Calculated properties

Crystal	Symmetry	Theory	Calculated band gap E_g [eV]
CsRb2I6Br	Cm	r2SCAN+rVV10	1.74